La3AuGeSe7 (P63), at 600 K | r2SCAN+rVV10 | ω at 50% κph accumulation: 29 cm^-1 | ω at 90% κph accumulation: 78 cm^-1
BaNi(PO4)2 (P-3), at 600 K | r2SCAN+U | ω at 50% κph accumulation: 73 cm^-1 | ω at 90% κph accumulation: 407 cm^-1
CuZn(SO4)2 (#14), at 300 K | DFT (r2SCAN) | ω at 50% κph accumulation: 59 cm^-1 | ω at 90% κph accumulation: 185 cm^-1
SrY2S4 (#62), at 600 K | DFT (r2SCAN) | ω at 50% κph accumulation: 50 cm^-1 | ω at 90% κph accumulation: 143 cm^-1
Hf3SiO8 (P-43m), at 600 K | DFT (r2SCAN) | ω at 50% κph accumulation: 80 cm^-1 | ω at 90% κph accumulation: 381 cm^-1
Ag2Sc2ZrS6 (#162), at 300 K | DFT (r2SCAN) | ω at 50% κph accumulation: 139 cm^-1 | ω at 90% κph accumulation: 291 cm^-1
AgInCr4Se8 (F-43m), at 600 K | DFT (r2SCAN) | ω at 50% κph accumulation: 32 cm^-1 | ω at 90% κph accumulation: 99 cm^-1
In2O(PO4) (#2), at 600 K | DFT (r2SCAN) | ω at 50% κph accumulation: 54 cm^-1 | ω at 90% κph accumulation: 228 cm^-1
MgZnTi2O6 (#146), at 600 K | DFT (r2SCAN) | ω at 50% κph accumulation: 73 cm^-1 | ω at 90% κph accumulation: 296 cm^-1
Cd2SnAs4 (#62), at 300 K | r2SCAN+rVV10 | ω at 50% κph accumulation: 24 cm^-1 | ω at 90% κph accumulation: 66 cm^-1
BaGa2Te4 (#66), at 600 K | r2SCAN+rVV10 | ω at 50% κph accumulation: 29 cm^-1 | ω at 90% κph accumulation: 83 cm^-1
Ca5Sb3F (#140), at 300 K | r2SCAN+rVV10 | ω at 50% κph accumulation: 43 cm^-1 | ω at 90% κph accumulation: 150 cm^-1
Sr2MnGaO5 (Ima2), at 300 K | r2SCAN+U | ω at 50% κph accumulation: 60 cm^-1 | ω at 90% κph accumulation: 303 cm^-1
strontium lutetium oxide (SrLu2O4) (#62), at 300 K | DFT (r2SCAN) | ω at 50% κph accumulation: 61 cm^-1 | ω at 90% κph accumulation: 148 cm^-1
Cu2ZnO4 (#88), at 600 K | DFT (r2SCAN) | ω at 50% κph accumulation: 64 cm^-1 | ω at 90% κph accumulation: 198 cm^-1
Ba2NiZrS5 (#36), at 600 K | r2SCAN+rVV10 | ω at 50% κph accumulation: 41 cm^-1 | ω at 90% κph accumulation: 106 cm^-1